DFT results

Mg2ScZn in P4mm / WC / N(E) within ~0.2 eV of E_F: 0.817 states/eV per atom
B3N2As in P3m1, at 4 GPa / HISS / N(E) within ~0.2 eV of E_F: 0.040 states/eV per atom
tetragonal In2PdZr in #123 / PBEsol+SOC / N(E) within ~0.2 eV of E_F: 0.417 states/eV per atom / Fermi velocity averaged over the Fermi surface: 5.933 10⁵ m/s
cubic PdCuV6 in #200 / r2SCAN / N(E) within ~0.2 eV of E_F: 1.352 states/eV per atom
tetragonal Ta2Hf2C3 in #139 / PBEsol / N(E) within ~0.2 eV of E_F: 0.546 states/eV per atom / VRH shear modulus G: 142.1 GPa / Young's modulus (Voigt–Reuss–Hill average): 358.9 GPa / C11: 463.4 GPa / C12: 155.3 GPa / C13: 130.4 GPa
tetragonal Hf2CO in #141 / HSE12s+SOC / N(E) within ~0.2 eV of E_F: 0.262 states/eV per atom
Zr3ScCd4 in I4mm / PBEsol / N(E) within ~0.2 eV of E_F: 0.572 states/eV per atom / VRH shear modulus G: 38.84 GPa / Young's modulus (Voigt–Reuss–Hill average): 101.2 GPa / C11: 116.3 GPa / C12: 60.29 GPa / C13: 75.26 GPa
SmIr2Ge2 in I4/mmm / HSE06 / N(E) within ~0.2 eV of E_F: 0.339 states/eV per atom / DOS spin polarization near E_F: 38.95 % / maximum spin magnetic moment on a single atom: 5.812 μB